r²SCAN run on amorphous Cu–Ca–B alloy (56 at.% Cu, 32 at.% Ca and 12 at.% B) (remark: a learned potential made the glass; this method failed its lab check) finished: κ_e + κ_L at 600 K = 9.92 W/mK
r²SCAN run on amorphous Zr–Nb–B alloy (53 at.% Zr, 22 at.% Nb and 25 at.% B) (remark: a learned potential made the glass; this method failed its lab check) finished: κ_e + κ_L at 600 K = 9.50 W/mK
r²SCAN run on amorphous W–Al alloy (78 at.% W and 22 at.% Al) (remark: a learned potential made the glass; some cells are partly ordered; this method failed its lab check) finished: κ_e + κ_L at 100 K = 1.84 W/mK, κ_e + κ_L at 150 K = 2.60 W/mK, κ_e + κ_L at 200 K = 3.33 W/mK, κ_e + κ_L at 250 K = 4.07 W/mK, κ_e + κ_L at 400 K = 6.28 W/mK, κ_e + κ_L at 500 K = 7.79 W/mK
r²SCAN run on amorphous Ca59Zr20Ti16P5 (remark: a learned potential made the glass; the alloy has partly unmixed; this method failed its lab check) finished: κ_e + κ_L at 100 K = 1.87 W/mK, κ_e + κ_L at 150 K = 2.68 W/mK, κ_e + κ_L at 200 K = 3.45 W/mK, κ_e + κ_L at 250 K = 4.22 W/mK, κ_e + κ_L at 400 K = 6.47 W/mK, κ_e + κ_L at 500 K = 7.95 W/mK
r²SCAN run on amorphous Zr–Ti–Si alloy (50 at.% Zr, 19 at.% Ti and 31 at.% Si) (remark: a learned potential made the glass; this method failed its lab check) finished: κ_e + κ_L at 600 K = 7.86 W/mK
r²SCAN run on a-Mo–Zn–N (57 at.% Mo, 19 at.% Zn and 24 at.% N) (remark: a learned potential made the glass; this method failed its lab check) finished: κ_e + κ_L at 600 K = 8.34 W/mK
r²SCAN run on amorphous Ni40Pd40P20 (remark: a learned potential made the glass; this method failed its lab check) finished: κ_e + κ_L at 600 K = 12.5 W/mK
r²SCAN run on amorphous NiNb alloy (atomic ratio Ni:Nb = 60:40) (remark: a learned potential made the glass; this method failed its lab check) finished: κ_e + κ_L at 600 K = 11.3 W/mK
r²SCAN run on amorphous Cu–Zr–Zn–Si alloy (31 at.% Cu, 27 at.% Zr, 26 at.% Zn and 16 at.% Si) (remark: a learned potential made the glass; some cells are partly ordered; this method failed its lab check) finished: κ_e + κ_L at 100 K = 1.65 W/mK, κ_e + κ_L at 150 K = 2.32 W/mK, κ_e + κ_L at 200 K = 2.96 W/mK, κ_e + κ_L at 250 K = 3.58 W/mK, κ_e + κ_L at 400 K = 5.45 W/mK, κ_e + κ_L at 500 K = 6.70 W/mK
r²SCAN run on amorphous Ta79Cu15Ti6 (remark: a learned potential made the glass; some cells are partly ordered; this method failed its lab check) finished: κ_e + κ_L at 100 K = 2.11 W/mK, κ_e + κ_L at 150 K = 2.99 W/mK, κ_e + κ_L at 200 K = 3.83 W/mK, κ_e + κ_L at 250 K = 4.67 W/mK, κ_e + κ_L at 400 K = 7.16 W/mK, κ_e + κ_L at 500 K = 8.84 W/mK
r²SCAN run on amorphous W70Si20P10 (remark: a learned potential made the glass; this method failed its lab check) finished: κ_e + κ_L at 100 K = 1.78 W/mK, κ_e + κ_L at 150 K = 2.54 W/mK, κ_e + κ_L at 200 K = 3.27 W/mK, κ_e + κ_L at 250 K = 3.99 W/mK, κ_e + κ_L at 400 K = 6.15 W/mK, κ_e + κ_L at 500 K = 7.61 W/mK
r²SCAN run on amorphous W–Mo alloy (63 at.% W and 37 at.% Mo) (remark: a learned potential made the glass; some cells are partly ordered; this method failed its lab check) finished: κ_e + κ_L at 100 K = 2.46 W/mK, κ_e + κ_L at 150 K = 3.52 W/mK, κ_e + κ_L at 200 K = 4.55 W/mK, κ_e + κ_L at 250 K = 5.59 W/mK, κ_e + κ_L at 400 K = 8.79 W/mK, κ_e + κ_L at 500 K = 11.0 W/mK
r²SCAN run on amorphous Ni–Si alloy (67 at.% Ni and 33 at.% Si) (remark: a learned potential made the glass; this method failed its lab check) finished: κ_e + κ_L at 600 K = 11.6 W/mK
r²SCAN run on amorphous Zr–Ni alloy (76 at.% Zr and 24 at.% Ni) (remark: a learned potential made the glass; this method failed its lab check) finished: κ_e + κ_L at 600 K = 10.4 W/mK
r²SCAN run on amorphous W40Ni25P25Si10 (remark: a learned potential made the glass; this method failed its lab check) finished: κ_e + κ_L at 100 K = 1.50 W/mK, κ_e + κ_L at 150 K = 2.09 W/mK, κ_e + κ_L at 200 K = 2.66 W/mK, κ_e + κ_L at 250 K = 3.22 W/mK, κ_e + κ_L at 400 K = 4.93 W/mK, κ_e + κ_L at 500 K = 6.10 W/mK
r²SCAN run on amorphous Ti–Ni alloy (54 at.% Ti and 46 at.% Ni) (remark: a learned potential made the glass; some cells are partly ordered; this method failed its lab check) finished: κ_e + κ_L at 600 K = 8.22 W/mK